Simulation summary

compound; theory; remark; harmonic-oscillator adsorption free energy at 10 Pa, 200 °C [eV]; harmonic-oscillator adsorption free energy at 10 Pa, 300 °C [eV]; harmonic-oscillator adsorption free energy at 10 Pa, 400 °C [eV]
CO(ads) on TaSi2(10-12) with Si termination; RPBE//rev-vdW-DF2; the same calculation in rev-vdW-DF2 missed its lab check on binding energies; 0.11; 0.34; 0.57